DFT results

compound, case, theory, remark, result
amorphous Ga-Zn oxide (Ga:Zn = 2:1), "Ga atom (bonded to 4 O; 3.90 Å from the defect) at an O vacancy holding one H (charge -1; as H on metal; the missing O was bonded to 3 Ga; nearest metals Ga at 1.5 Å, Ga at 1.7 Å, Ga at 2.1 Å, Zn at 3.6 Å and Ga at 3.6 Å)", LAK on r2SCAN geometries, such values missed their lab check; a learned potential made the glass; metals trap two of the electrons, ⁷¹Ga QCC (C_Q) -18.1 MHz
amorphous Ga2O3 (a-Ga2O3), "Ga atom (bonded to 4 O; 3.87 Å from the defect) at interstitial H (charge +1; as a hydroxyl; nearest metals Ga at 2.3 Å, Ga at 2.6 Å, Ga at 2.7 Å, Ga at 2.7 Å and Ga at 2.9 Å)", r²SCAN, such values missed their lab check; a learned potential made the glass, ⁷¹Ga QCC (C_Q) -20.3 MHz; quadrupole asymmetry parameter η 0.51
amorphous 2:3:1 indium-gallium-zinc oxide, "Ga atom (bonded to 5 O; 3.16 Å from the defect) at an O vacancy (charge 0; the missing O was bonded to 1 In and 2 Ga; nearest metals Ga at 1.6 Å, In at 1.7 Å, Ga at 2.8 Å, Ga at 3.2 Å and Ga at 3.6 Å)", LAK on r2SCAN geometries, such values missed their lab check; a learned potential made the glass; includes a lasting rearrangement of the glass, ⁷¹Ga QCC (C_Q) 15.2 MHz
"indium gallium oxide (amorphous, 1 In per 5 Ga)", "Ga atom (bonded to 4 O; 3.63 Å from the defect) at an O vacancy (charge 0; the missing O was bonded to 1 In and 2 Ga; nearest metals Ga at 1.3 Å, Ga at 1.8 Å, In at 2.4 Å, Ga at 3.3 Å and Ga at 3.6 Å)", LAK on r2SCAN geometries, such values missed their lab check; a learned potential made the glass, ⁷¹Ga QCC (C_Q) 10.9 MHz
"gallium zinc oxide (amorphous, 5 Ga per 1 Zn)", "Ga atom (bonded to 4 O; 3.74 Å from the defect) at an O vacancy holding one H (charge +1; as H on metal; the missing O was bonded to 3 Ga; nearest metals Ga at 1.9 Å, Ga at 2.0 Å, Ga at 2.3 Å, Ga at 3.4 Å and Ga at 3.4 Å)", HSE06 on r2SCAN geometries, such values missed their lab check; a learned potential made the glass, ⁷¹Ga QCC (C_Q) 12.5 MHz
"indium gallium oxide (amorphous, 1 In per 2 Ga)", "Ga atom (with a share of the trapped electrons; neighbours O at 1.88, 1.92 and 1.93 Å; nearest metal Ga at 2.53 Å; 2.83 Å from the defect) at interstitial H (charge -1; as a hydroxyl; nearest metals Ga at 2.5 Å, Ga at 2.6 Å, In at 2.6 Å, Ga at 2.8 Å and In at 2.8 Å)", LAK on r2SCAN geometries, "such values missed their lab check; a learned potential made the glass; metals trap two of the electrons, and in HSE06 such forms are almost never as stable as charge +1; includes a lasting rearrangement of the glass", ⁷¹Ga QCC (C_Q) -16.3 MHz; quadrupole asymmetry parameter η 0.64
amorphous 1:2:1 indium-gallium-zinc oxide, "Ga atom (with a share of the trapped electrons; neighbours O at 1.89, 1.94 and 1.95 Å; nearest metal In at 2.81 Å; 1.81 Å from the defect) at an O vacancy with one H 3.9 Å away (charge -1; as H on metal; the missing O was bonded to 1 In, 2 Ga and 1 Zn; the metals nearest to the vacant site are Ga at 1.8 Å, In at 2.0 Å, In at 2.2 Å, Zn at 2.5 Å and In at 3.2 Å)", HSE06 on r2SCAN geometries, "such values missed their lab check; a learned potential made the glass; the structure isn't a minimum in HSE06; metals trap two of the electrons, and in HSE06 such forms are almost never as stable as charge +1", ⁷¹Ga QCC (C_Q) -18.8 MHz; quadrupole asymmetry parameter η 0.55
amorphous InGaZnO4 (cooled at 3 K/ps), "Ga atom (bonded to 4 O; 3.47 Å from the defect) at an O vacancy (charge 0; the missing O was bonded to 1 In, 1 Ga and 1 Zn; nearest metals Ga at 1.6 Å, Zn at 1.6 Å, In at 1.9 Å, Ga at 3.5 Å and Ga at 3.6 Å)", LAK on r2SCAN geometries, such values missed their lab check; a learned potential made the glass, ⁷¹Ga QCC (C_Q) 19.0 MHz
amorphous 1:4:1 indium-gallium-zinc oxide, "Ga atom (bonded to 4 O at 1.81 to 1.89 Å), pristine, quenched model 4", r²SCAN, such values missed their lab check; a learned potential made the glass, ⁷¹Ga QCC (C_Q) 18.2 MHz; quadrupole asymmetry parameter η 0.40
"indium gallium oxide (amorphous, 1 In per 1 Ga)", "Ga atom (bonded to 4 O at 1.79 to 1.89 Å), pristine, quenched model 8", HSE06 on r2SCAN geometries, such values missed their lab check; a learned potential made the glass, ⁷¹Ga QCC (C_Q) -18.6 MHz
amorphous 3:2:1 indium-gallium-zinc oxide, "Ga atom (bonded to 4 O at 1.82 to 1.89 Å) (the higher in coupling of 2 such), pristine, quenched model 5", HSE06 on r2SCAN geometries, "such values missed their lab check; a learned potential made the glass; the sign means little, as η is near 1", ⁷¹Ga QCC (C_Q) -11.3 MHz
"gallium zinc oxide (amorphous, 1 Ga per 1 Zn)", "Ga atom (bonded to 4 O; 3.56 Å from the defect) at an O vacancy holding two H (charge +2; as one H on metal and a hydroxyl; the missing O was bonded to 2 Ga and 1 Zn; nearest metals Ga at 1.9 Å, Ga at 1.9 Å, Ga at 3.5 Å, Zn at 3.8 Å and Ga at 3.8 Å)", r²SCAN, such values missed their lab check; a learned potential made the glass; includes a lasting rearrangement of the glass, ⁷¹Ga QCC (C_Q) -13.7 MHz; quadrupole asymmetry parameter η 0.82